{"compound": "bare (-111) surface of monoclinic HfO2", "system": "C atom (bonded to H and 2 C; one of 4 alike) of intact adsorbed benzotriazole, coverage 0.76 × 10¹⁴ cm⁻²", "method": "HSE06 ΔSCF on r2SCAN+rVV10 geometries", "remark": "not checked against measurements; at best metastable, as a reacted form is lower; less sure, as electrons probably drifted into a level that the hole pulls down", "core-level C 1s binding-energy shift (relative to C bonded to H and 2 C in gaseous benzotriazole, a mean over 4 such atoms) [eV]": 0.31}